| Compound | Case | Theory | Remark | C_Q(¹⁷O) [MHz] |
|---|---|---|---|---|
| InGaZnO4 (amorphous, quench rate = 270 K/ps) | O atom (bonded to 1 In and 2 Ga; to 2 In and 2 Ga without the defect; 3.89 Å from the defect) at an O vacancy holding one H (charge +1; as H on metal; the missing O was bonded to 1 In, 1 Ga and 2 Zn; nearest metals Ga at 1.9 Å, Zn at 2.4 Å, Zn at 2.5 Å, In at 2.8 Å and Ga at 3.3 Å) | LAK on r2SCAN geometries | such values missed their lab check; a learned potential made the glass | 4.36 |